- Sn2GeSi (Pm): WC average volume per atom 28.1 Å3/atom